DFT results

- ordered In0.5Al0.5N (P3m1), neutral Al_In, cell size N_atoms = 36: r²SCAN+D3(BJ) calculated widest gap near the Fermi level 1.559 eV, calculated gap between filled and empty levels 1.559 eV; vs experiment: In0.5Al0.5N (alloy, wurtzite, P63mc): optical gap = 2.56 eV (film, sputtered on sapphire, degenerate n-type 10^20-10^21 cm-3, Burstein-Moss shifted)
- MgHgZnTe3 (P3m1): PBE elastic Debye temperature 164.0 K
- AlN (10-10), slab thickness = 13.5 Å: HSE06@PBE ionization energy 6.6 eV; vs experiment: AlN (P63mc): ionisation energy = 9.5 eV (air-exposed epitaxial film, unchanged after sputter and anneal, synchrotron ARUPS)
- MgZnO2 (P3m1), Ag substituting for Zn, 1 in 9: PBE+D3 net spin moment of the cell 1 μB, largest spin moment on one atom 0.273 μB